Computed values

Compound	Symmetry	Case	expt.	Theory	Result
Pd2Ag3	P4/mmm, No. 123	-	-	WC	N(E) within ~0.2 eV of E_F 0.305 states/eV per atom
CoNi3Ge2Si2	Pm, No. 6	under biaxial strain of +4.5% in the (001) plane, other dimensions fixed	-	GGA-PBE	N(E) within ~0.2 eV of E_F 0.337 states/eV per atom
CrMn2Ni3P3	Amm2, No. 38	(010)-plane biaxial strain: -2%	-	GGA-PBEsol	N(E) within ~0.2 eV of E_F 0.771 states/eV per atom; degree of spin polarisation around E_F -24.71 %; largest on-site spin moment 2.357 μB; strain-induced change in total energy 8.527 meV/atom; mean in-plane normal stress in the tension-positive convention -6.192 GPa
NbPtSiP	P4/nmm, No. 129	-	-	GGA-PBE	N(E) within ~0.2 eV of E_F 0.388 states/eV per atom
Zr2CN	R-3m, No. 166	(0001)-plane biaxial strain: -1%	-	RPBE	N(E) within ~0.2 eV of E_F 0.260 states/eV per atom; mean Fermi speed 8.007 10⁵ m/s; strain-induced change in total energy 3.959 meV/atom; mean in-plane normal stress in the tension-positive convention -5.080 GPa
CuBiH4	Cmmm	-	-	r2SCAN+D3(BJ)-ATM	N(E) within ~0.2 eV of E_F 0.176 states/eV per atom
B2 CoFe	-	(001)-plane biaxial strain: -3.6%	unstrained CoFe (Pm-3m): ordered moment = 2.9 μB (for Fe)	r²SCAN	N(E) within ~0.2 eV of E_F 0.388 states/eV per atom; mean Fermi speed 6.130 10⁵ m/s; degree of spin polarisation around E_F -35.31 %; largest on-site spin moment 2.980 μB
TaNb4CN4	P3m1, No. 156	sheared by +4.5% between the [11-20] and [0001] axes	-	GGA-PBE	N(E) within ~0.2 eV of E_F 0.305 states/eV per atom; strain-induced change in total energy 12.71 meV/atom; tangential stress 8.148 GPa
Mo3NbC3Si	Immm, No. 71	lattice fixed to that of Ta3NbC3Si	-	DFT-LDA	N(E) within ~0.2 eV of E_F 0.752 states/eV per atom
AlB3N2P2	P3m1, No. 156	-	-	MS2	N(E) within ~0.2 eV of E_F 0.226 states/eV per atom
TaW2N3	R32, No. 155	(0001)-plane biaxial strain: +3%	-	TPSS	N(E) within ~0.2 eV of E_F 0.488 states/eV per atom
ZrMo2N3	Immm	-	-	WC	N(E) within ~0.2 eV of E_F 0.646 states/eV per atom
VWO5	I4mm	on the lattice of ZrWO5	-	GGA-PBE	N(E) within ~0.2 eV of E_F 0.394 states/eV per atom; degree of spin polarisation around E_F 98.23 %; largest on-site spin moment 1.159 μB
HfZr	P-6m2, No. 187	(0001)-plane biaxial strain: -4.5%	-	WC	N(E) within ~0.2 eV of E_F 1.050 states/eV per atom; mean Fermi speed 3.083 10⁵ m/s
MoTi2Se6	C2/m, No. 12	-	-	SCAN	N(E) within ~0.2 eV of E_F 0.550 states/eV per atom
SnSiGe2	R3m, No. 160	(0001)-plane biaxial strain: +1%	-	GGA-PBE	N(E) within ~0.2 eV of E_F 0.055 states/eV per atom; strain-induced change in total energy 1.900 meV/atom; mean in-plane normal stress in the tension-positive convention 1.266 GPa